DFT results

Q: What does DFT-r2SCAN give for zinc-blende boron phosphide (110) in F-43m (9.6 Å film)?
A: The surface energy is 2.10 J/m².

Q: What does DFT-PBEsol give for scandium at the zirconium position (site 1 of 2) in Co5 Hf1 Zr4 in P4/mmm (1 in 16)?
A: The lattice constant a is 3.141 Å, the lattice constant c is 15.63 Å, the mean distance from the doped site to its 8 nearest neighbours is 2.737 Å and the change in volume per atom is -0.138 %.

Task: estimate the r2SCAN+D3(BJ) result for sulfur at the oxygen position in rutile vanadium dioxide in P4_2/mnm (1 in 16).
Answer: density of states within about 0.4 eV of the Fermi level 0.237 states/eV per atom, spin polarisation near the Fermi level 98.48 %, net spin moment of the cell 8 μB and largest spin moment on one atom 1.122 μB

Task: estimate the PET-OMat-S (machine-learned potential) result for Co1 Rh1 Ti1 Zn1 in F-43m.
Answer: bulk modulus 182 GPa

Q: What does DFT-r2SCAN give for In2 O3 Ti1 (100) in Pnma (17.9 Å film)?
A: The mean distance to the nearest neighbour is 2.005 Å, the distance between the film's outermost nuclei is 18.51 Å and the shortest distance between two atoms is 1.786 Å.

Q: What does r2SCAN+SOC give for Ba1 Cs2 S4 Sn2 (010) in C2/m (6.2 Å film) (remark: doubtful: it includes the strain energy of another functional's geometry)?
A: The surface energy is 0.34 J/m².

Q: What does DFT-r2SCAN give for the (11-20) surface of Zr2Sn in P63/mmc (10.0 Å film) (remark: doubtful)?
A: The density of states within about 0.2 eV of the Fermi level is 0.654 states/eV per atom.

Task: estimate the rev-vdW-DF2 result for SnSiS2Te2 in P21.
Answer: median energy of the optical transitions 3.696 eV and energy of mixing from SiSTe and SnSTe in the P21/c structure 0.890 meV/atom

Q: What does r2SCAN+SOC give for the (001) surface of IrRh2 in I41/amd (5.7 Å film) (remark: doubtful: it includes the strain energy of another functional's geometry)?
A: The surface energy is 2.92 J/m².

Q: What does mBEEF give for the (010) surface of Hf6In5Sb in Cmmm (19.8 Å film) (remark: doubtful: it includes the strain energy of another functional's geometry)?
A: The surface energy is 1.31 J/m².

Task: estimate the MACE-MPA-0+D3(BJ) (machine-learned potential) result for As1 Cl1 S1 in P3m1 (remark: doubtful: it relaxed to a cell whose proportions differ from the given one's by over 8%).
Answer: elastic constant C11 -28.77 GPa, elastic constant C12 100.6 GPa, elastic constant C13 3.72 GPa, elastic constant C33 21.00 GPa and elastic constant C44 1.04 GPa

Q: What does r2SCAN+SOC give for Ag3 Au1 Cu2 Ga4 in Amm2 (remark: doubtful: it includes the strain energy of another functional's geometry)?
A: The energy of mixing from Ag2CuGa2 and Au2CuGa2 in the I4mm structure is -6.672 meV/atom.